First-principles data

Crystal & Symmetry & Functional & Volume per atom [Å3/atom] \\
\hline
Sr2Rh2Ni & Immm, No. 71 & GGA-PBEsol & 21.0 \\